First-principles data

PBEsol gives Ce5Zn3 in P63/mcm (on the lattice of La5Zn3) an average nearest-neighbor distance of 3.124 Å and a mean distance between the Ce site and its first-shell neighbors of 3.180 Å.
r2SCAN gives Mg3Y2Co2 intermetallic in Cmmm, orthorhombic (under +3.6% shear between [100] and [010]) an average nearest-neighbor distance of 2.714 Å, a distance from cobalt to the closest atom in its first coordination shell of 2.205 Å and a longest Co bond length in the first coordination shell of 2.238 Å.
r2SCAN gives cubic zirconium mononitride (under +2.25% shear between [001] and [110]) an average nearest-neighbor distance of 2.294 Å, a distance from zirconium to the closest atom in its first coordination shell of 2.294 Å and a longest Zr bond length in the first coordination shell of 2.294 Å.
PBEsol predicts that MnPb4 intermetallic in Fmmm, orthorhombic (cell parameters taken from MnSn4) has an average nearest-neighbor distance of 2.717 Å and a mean bond length between the Pb site and its 8 nearest neighbours of 3.002 Å.
r2SCAN gives Nb5Mo intermetallic in P4/mmm, tetragonal (under +5.4% shear between [001] and [110]) an average nearest-neighbor distance of 2.739 Å, a distance from molybdenum to the closest atom in its first coordination shell of 2.725 Å and a longest Mo bond length in the first coordination shell of 2.862 Å.
PBEsol predicts that Fe5Pb in P-3m1 (no spin) (remark: doubtful) has an average nearest-neighbor distance of 2.267 Å.
PBEsol gives PuNTe in P4/nmm, tetragonal (+3% equibiaxial strain in (001), other strain components zero) an average nearest-neighbor distance of 2.585 Å, a distance from nitrogen to the closest atom in its first coordination shell of 2.252 Å and a longest N bond length in the first coordination shell of 2.252 Å.
r2SCAN predicts that Ba5Ga5Sn in P-6m2 (+2.4% biaxial strain in the (0001) plane, other dimensions held) has an average nearest-neighbor distance of 3.162 Å, a distance from barium to the closest atom in its first coordination shell of 3.532 Å and a longest Ba bond length in the first coordination shell of 4.461 Å.
r2SCAN+D3(BJ) predicts that Ga4Se3S in Cm (+0.75% shear strain between [010] and [100]) has an average nearest-neighbor distance of 2.406 Å, a distance from sulfur to the closest atom in its first coordination shell of 2.344 Å and a longest S bond length in the first coordination shell of 2.360 Å.
r2SCAN gives LaAuZn2Si (lanthanum gold zinc silicide) in Imm2, orthorhombic (uniaxially strained by +2.4% along [100], zero transverse strain) an average nearest-neighbor distance of 2.660 Å, a distance from gold to the closest atom in its first coordination shell of 2.537 Å and a longest Au bond length in the first coordination shell of 2.639 Å.
r2SCAN predicts that Ru5Ir2Ni intermetallic in R-3m, rhombohedral (cell parameters taken from Ru5Co2Ni) has an average nearest-neighbor distance of 2.422 Å and a mean bond length between the Ir site and its 3 nearest neighbours of 2.432 Å.
PBEsol gives ZrTi2V6 in C2/m (on the lattice of ZrTi2Nb6) an average nearest-neighbor distance of 2.611 Å and a mean bond length between the V site and its 14 nearest neighbours of 3.041 Å.
PBEsol predicts that TiFe3Al2 intermetallic in P4/mmm, tetragonal (-3.6% equibiaxial strain in (001), other strain components zero) has an average nearest-neighbor distance of 2.423 Å, a distance from titanium to the closest atom in its first coordination shell of 2.432 Å and a longest Ti bond length in the first coordination shell of 2.432 Å.
r2SCAN gives Re3Pt12Cu intermetallic in P4/mmm, tetragonal (under +1.5% shear between [001] and [100]) an average nearest-neighbor distance of 2.725 Å, a distance from platinum to the closest atom in its first coordination shell of 2.689 Å and a longest Pt bond length in the first coordination shell of 2.852 Å.
r2SCAN predicts that LaMn2 intermetallic in Fd-3m, cubic (cell parameters taken from LaAl2) has an average nearest-neighbor distance of 3.040 Å and a mean bond length between the Mn site and its 6 nearest neighbours of 2.875 Å.
r2SCAN predicts that Mn2Rh3Ge in P63/mmc (on the lattice of Mn2Co3Ge) has an average nearest-neighbor distance of 2.495 Å and a mean bond length between the Rh site and its 12 nearest neighbours of 2.591 Å.
HSE06 gives Li2HgSnS2Te2 in C2 (+3.6% shear strain between [010] and [001]) an average nearest-neighbor distance of 2.545 Å, a distance from lithium to the closest atom in its first coordination shell of 2.423 Å and a longest Li bond length in the first coordination shell of 2.800 Å.
HSE06 predicts that A-type lanthanum(III) oxide (under +3% shear between [1-100] and [0001]) has an average nearest-neighbor distance of 2.426 Å, a distance from oxygen to the closest atom in its first coordination shell of 2.358 Å and a longest O bond length in the first coordination shell of 2.784 Å.
r2SCAN predicts that Ag2HgGeSe4 in Pmn21 (+2% biaxial strain in the (001) plane, other dimensions held) has an average nearest-neighbor distance of 2.499 Å, a distance from mercury to the closest atom in its first coordination shell of 2.678 Å and a longest Hg bond length in the first coordination shell of 2.772 Å.
r2SCAN predicts that ZnGaAlS4 (zinc gallium aluminum sulfide) in I-4, tetragonal (+2.4% equibiaxial strain in (001), other strain components zero) has an average nearest-neighbor distance of 2.295 Å, a distance from zinc to the closest atom in its first coordination shell of 2.372 Å and a longest Zn bond length in the first coordination shell of 2.372 Å.
r2SCAN predicts that GeSb2S4 in I-4m2, tetragonal (cell parameters taken from GeSb2Se4) has an average nearest-neighbor distance of 2.767 Å and a mean distance between the S site and its first-shell neighbors of 2.829 Å.
r2SCAN predicts that CsCl-type TiRu (under +2.25% shear between [110] and [001]) has an average nearest-neighbor distance of 2.630 Å, a distance from ruthenium to the closest atom in its first coordination shell of 2.630 Å and a longest Ru bond length in the first coordination shell of 2.687 Å.
PBEsol gives Cs2Ca2AsSb in P4mm, tetragonal (cell parameters taken from Cs2Sr2AsSb) an average nearest-neighbor distance of 3.379 Å and a mean bond length between the Ca site and its 4 nearest neighbours of 3.109 Å.
r2SCAN gives Cs2NaZnF6 (cesium sodium zinc fluoride) in Fm-3m, cubic (+1% equibiaxial strain in (111), other strain components zero) an average nearest-neighbor distance of 2.239 Å, a distance from fluorine to the closest atom in its first coordination shell of 1.971 Å and a longest F bond length in the first coordination shell of 1.971 Å.